{"compound": "chromium sulfide chloride", "space_group": "Pmmn", "system": "2D slab, 1 monolayer", "method": "PBEsol+SOC", "ionization potential [eV]": 6.1}
{"compound": "NiCu2Si", "space_group": "I-4m2", "system": "neutral Cu vacancy (site 2 of 2), 32-atom cell", "method": "PBEsol", "density of states within about 0.4 eV of the Fermi level [states/eV per atom]": 0.441}